DFT results

Q: What does HSE give for BeHfN$_2$ (No. 156)?
A: The theoretical min. direct gap is 3.89 eV and the theoretical band gap including spin-orbit coupling is 3.05 eV.

Q: What does HSE give for Tl$_{10}$Sr$_{12}$O$_{17}$ (No. 164)?
A: The theoretical min. direct gap is 2.87 eV, the theoretical band gap including spin-orbit coupling is 2.76 eV, the density ρ is 7.16 g/cm^3 and the E$_{hull}$ (compound itself excluded from the hull) is -1 meV/atom.

Q: What does r2SCAN+rVV10 give for BiAsO$_4$ (No. 11)?
A: The theoretical min. direct gap is 4.20 eV.

Task: estimate the HSE result for K$_2$Ge$_2$SiO$_7$ (No. 4).
Answer: theoretical min. direct gap 5.16 eV